r2SCAN gives Ta2Te2Se in Pm, no. 6 (remark: doubtful: the cells may differ in a second way, such as a distortion that only some of them made, so their differences needn't come from the stated change) an energy of mixing from Ta2Se3 and Ta2Te3 in the P21/m structure of 11.02 meV/atom.